At the DFT-PBEsol level, spinel Y<sub>2</sub>CdS<sub>4</sub> (external pressure of 1 GPa) shows a lowest zone-center optical phonon frequency (negative if imaginary) of 50.23 1/cm and a linear birefringence (e-ray index minus o-ray index) of 0.000.